Simulation summary

formula & space group & system & theory & shortest Nb–N separation, defect charge -1 [Å] & Nb displacement from the ideal lattice site, charge state -1 [Å] \\
\hline
GaAl7N8 & Cm & Nb on Ga's site, an ordered alloy & r2SCAN & 2.09 & 0.19 \\